Computed values

crystal; space group; system; functional; shortest interatomic distance d(Ga–As) at the highest stress for pairs that were neighbours before straining [angstrom]; maximum Ga–As bond length at peak stress (bonds as defined in the unstrained crystal) [angstrom]; shortest interatomic distance d(Ga–Sb) at the highest stress for pairs that were neighbours before straining [angstrom]; maximum Ga–Sb bond length at peak stress (bonds as defined in the unstrained crystal) [angstrom]
GaAs; F-43m; ordered Sb-for-As substitution (1 per 4 As sites), neutral Ga4As3Sb cell of symmetry P-43m, in shear on (111) along [11-2], other stresses relaxed; r2SCAN; 2.45; 2.55; 2.58; 2.66